formula  system  functional  remark  result
bare (111)B face of GaAs reconstructed with 2×2 periodicity  neutral Be atom on Ga's site, surface cell area 1.66 nm²  HSE06-D3(BJ)//r2SCAN+rVV10  r2SCAN+rVV10 missed its lab check  segregation energy from the sixth atomic layer to the second atomic layer (negative if favourable) -0.04 eV; segregation energy from the sixth atomic layer to the fourth atomic layer (negative if favourable) 0.06 eV
amorphous multicomponent oxide with In, Ga and Zn cations in a mole ratio of 1:1:4  Zn atom (bonded to 4 O at 1.94 to 2.02 Å), quenched sample no. 5, free of defects  HSE06 on r2SCAN geometries  such values missed their lab check; a learned potential made the glass  quadrupole coupling C_Q of ⁶⁷Zn -10.6 MHz
SiBr2I2(ads) → SiBr2I(ads) + I(ads) on clean Si-terminated ZrSi2(021), axes c < a < b  -  rev-vdW-DF2  not checked against measurements  reaction energy (each species adsorbed separately) -1.81 eV
Ge(100)-(2×1), with one H on each dimer atom  Cl atom (bonded to Ge of the surface) of the adsorbed product of the step Ge-H* + BCl3 → Ge-Cl* + BHCl2, coverage 0.78 per nm²  PBEsol ΔSCF on r2SCAN+rVV10 geometries  not checked against measurements; the product may have lower forms  core-level Cl 2p3/2 binding-energy shift (relative to Cl bonded to B in gaseous BCl3) -3.79 eV